Simulation summary

At the MACE-MPA-0 (machine-learned potential) level, ordered Sn0.5Ge2.5N4 in R-3m, #166 (under biaxial strain of -0.8% in the (11-20) plane) shows an average volume per atom of 11 A^3/atom.
According to MACE-MPA-0 (machine-learned potential), LaYTe3 in P3m1, #156 has an average volume per atom of 36 A^3/atom.